First-principles data

Formula & Functional & Areal energy density of the interface [J/m2] \\
\hline
Ca/AlGaAs$_2$ (001) stack & r²SCAN & -2.74 \\
Rh/Ge (110) stack & r²SCAN & -1.39 \\
Sb/Cd$_2$SeTe (110) stack & r²SCAN & 0.548 \\
Nb/ZnSe (001) stack & r²SCAN & 0.315 \\
MoSi2 on GaAs(110) & r²SCAN & 1.83 \\
Nb$_5$Si$_3$/Si (001) stack & r²SCAN & 1.57 \\
Ti/InGaP$_2$ (110) stack & r²SCAN & -1.83 \\
K on CdSe(0001) & r²SCAN & -1.90 \\